{"compound": "M'-TaYO4", "system": "strontium dopant on an yttrium site (Sr_Y), substituted fraction x = 1/4", "method": "r2SCAN", "substitution energy [eV]": 4.9}
{"compound": "ScBi3Sb2Te9", "space_group": "P3m1", "system": "Sn substituting for Bi (site 3 of 3), 1 in 9", "method": "LDA", "remark": "doubtful: it includes the strain energy of another functional's geometry", "substitution energy [eV]": 0.0}
{"compound": "AlGa5P6", "space_group": "Pmm2", "system": "silicon dopant on a phosphorus site (Si_P) (site 1 of 4), substituted fraction x = 1/12", "method": "r²SCAN+D4", "substitution energy [eV]": 2.5}
{"compound": "ordered GaP0.75Sb0.25", "space_group": "P1", "system": "tellurium dopant on an antimony site (Te_Sb), substituted fraction x = 1/4", "method": "r2SCAN", "substitution energy [eV]": 0.6}
{"compound": "Pd2Si", "space_group": "P31m", "system": "indium dopant on a palladium site (In_Pd) (11-fold site), substituted fraction x = 1/18", "method": "HSE06", "remark": "doubtful: it includes the strain energy of another functional's geometry", "substitution energy [eV]": 1.7}
{"compound": "Cr4GeC2P", "space_group": "P-6m2", "system": "sulfur dopant on a phosphorus site (S_P), substituted fraction x = 1/4", "method": "HSE06", "remark": "doubtful: it includes the strain energy of another functional's geometry", "substitution energy [eV]": -0.9}
{"compound": "Heusler AlRu2Nb", "system": "vanadium dopant on an aluminum site, substituted fraction x = 1/8", "method": "PBEsol", "substitution energy [eV]": 1.8}
{"compound": "Pd2SbTe3", "space_group": "P-3", "system": "tin dopant on an antimony site (Sn_Sb), substituted fraction x = 1/6", "method": "LAK", "remark": "doubtful: it includes the strain energy of another functional's geometry", "substitution energy [eV]": -0.1}
{"compound": "TiTaSn4", "space_group": "I4/mcm", "system": "V substituting for Ta, 1 in 4", "method": "PET-OMAD-S (machine-learned potential)", "substitution energy [eV]": -0.1}
{"compound": "AlCo2Ta", "space_group": "Fm-3m", "system": "ruthenium dopant on a cobalt site (Ru_Co), substituted fraction x = 1/16", "method": "MS-PBEl", "remark": "doubtful: it includes the strain energy of another functional's geometry", "substitution energy [eV]": 0.0}
{"compound": "La2Cu4Ga3Sn", "space_group": "C222", "system": "Au substituting for Ga (5-fold site), 1 in 9", "method": "PBEsol", "substitution energy [eV]": 0.2}
{"compound": "CdCu2SiS2Se2", "space_group": "C2", "system": "zinc dopant on a cadmium site (Zn_Cd), substituted fraction x = 1/4", "method": "r²SCAN+D3(BJ)-ATM", "substitution energy [eV]": -0.1}
{"compound": "double perovskite La2MgGeO6", "system": "rhenium dopant on a germanium site (Re_Ge), substituted fraction x = 1/4", "method": "MACE-MPA-0 (machine-learned potential)", "substitution energy [eV]": 1.8}
{"compound": "Al5GaAs5Sb", "space_group": "Pm", "system": "tin dopant on an arsenic site (Sn_As) (site 5 of 5), substituted fraction x = 1/20", "method": "r²SCAN+D3(BJ)", "substitution energy [eV]": 2.5}
{"compound": "In3Te4", "space_group": "R-3m", "system": "Zn substituting for In (site 1 of 2), 1 in 12", "method": "HSE06+D3(BJ)", "substitution energy [eV]": 0.2}
{"compound": "K2HTiF7", "space_group": "P21/m", "system": "Bi substituting for Ti, 1 in 4", "method": "HSE06", "substitution energy [eV]": 8.5}
{"compound": "Ga2NiBa", "space_group": "Cmcm", "system": "silver dopant on a nickel site (Ag_Ni), substituted fraction x = 1/8", "method": "r2SCAN", "substitution energy [eV]": 0.5}
{"compound": "PbCd3Se2Te2", "space_group": "Cm", "system": "Sb substituting for Se (4-fold site), 1 in 8", "method": "HSE06", "remark": "doubtful: it includes the strain energy of another functional's geometry", "substitution energy [eV]": 1.9}
{"compound": "ordered HfS0.4Se1.2Te0.4", "space_group": "P3m1", "system": "arsenic dopant on a tellurium site (As_Te) (site 1 of 2), substituted fraction x = 1/6", "method": "rVV10", "substitution energy [eV]": 0.9}
{"compound": "CuMoTiZr", "space_group": "F-43m", "system": "chromium dopant on a titanium site (Cr_Ti), substituted fraction x = 1/8", "method": "MACE-MPA-0 (machine-learned potential)", "substitution energy [eV]": 1.1}
{"compound": "Ir3Ca5O12", "space_group": "P-62m", "system": "boron dopant on an oxygen site (B_O) (5-fold site), substituted fraction x = 1/24", "method": "MACE-MPA-0 (machine-learned potential)", "substitution energy [eV]": 5.2}
{"compound": "AlNb4SiC2", "space_group": "P-6m2", "system": "arsenic dopant on a silicon site (As_Si), substituted fraction x = 1/4", "method": "r2SCAN", "substitution energy [eV]": -0.3}
{"compound": "AuFe2Hf5", "space_group": "I4/mcm", "system": "niobium dopant on a hafnium site (Nb_Hf) (14-fold site), substituted fraction x = 1/20", "method": "rev-vdW-DF2", "remark": "doubtful: it includes the strain energy of another functional's geometry", "substitution energy [eV]": 0.7}
{"compound": "wolframite-type TaInO4", "system": "carbon dopant on an oxygen site (C_O) (next to 1 In and 2 Ta), substituted fraction x = 1/16", "method": "BLYP", "substitution energy [eV]": 7.6}
{"compound": "ZnAuYLa", "space_group": "F-43m", "system": "copper dopant on a gold site (Cu_Au), substituted fraction x = 1/8", "method": "r²SCAN+SOC", "remark": "doubtful: it includes the strain energy of another functional's geometry", "substitution energy [eV]": 1.4}
{"compound": "zero-dimensional perovskite Cs4PbBr6", "space_group": "R-3c", "system": "Ga substituting for Pb, 1 in 4", "method": "PET-OMat-S+D3(BJ) (machine-learned potential)", "substitution energy [eV]": 1.3}
{"compound": "Ba6Ga2O", "space_group": "P21/c", "system": "La substituting for Ba (site 1 of 3), 1 in 24", "method": "HSE06", "remark": "doubtful: it includes the strain energy of another functional's geometry", "substitution energy [eV]": -0.3}
{"compound": "wolframite-type TaGaO4", "space_group": "P2/c", "system": "rhodium dopant on a tantalum site (Rh_Ta), substituted fraction x = 1/4", "method": "MACE-MPA-0 (machine-learned potential)", "substitution energy [eV]": 8.8}
{"compound": "CdCuAgSiS4", "space_group": "I-4", "system": "thallium dopant on a cadmium site (Tl_Cd), substituted fraction x = 1/4", "method": "r²SCAN+rVV10", "substitution energy [eV]": 1.3}
{"compound": "PtPbBi6I12", "space_group": "R-3", "system": "Te substituting for I (3-fold site), 1 in 24", "method": "rVV10", "substitution energy [eV]": 1.1}
{"compound": "ordered In0.5Ga0.125Al0.375P", "space_group": "Cm", "system": "thallium dopant on an aluminum site (Tl_Al) (site 2 of 2), substituted fraction x = 1/6", "method": "r²SCAN+SOC", "remark": "doubtful: it includes the strain energy of another functional's geometry", "substitution energy [eV]": 1.9}
{"compound": "ordered Mg0.5Zn0.5Ga2O4", "space_group": "C2/m", "system": "silicon dopant on a gallium site (Si_Ga) (4-fold site), substituted fraction x = 1/8", "method": "SevenNet-l3i5 (machine-learned potential)", "substitution energy [eV]": -0.7}